DFT (PBEsol) predicts that FeCu3 (P4/mmm) has a density of states within about 0.4 eV of the Fermi level of 1.023 states/eV per atom and a largest spin moment on one atom of 2.676 μB.